Computed values

hydrogen-doped Zn₂SnO₄ (P₄₁₂₂) (H on 1.56% of O sites, 7.7 × 10²⁰ H atoms per cm³), periodic array of neutral dopants, site beside 3 Zn and 1 Sn, at the undoped r2SCAN lattice, site symmetry 1 by r2SCAN (remark: the same calculation in HSE06 missed its lab check) => SOC-induced change in the optical effective mass (undoped host, rigid-band approximation, same electron concentration) 0.0 %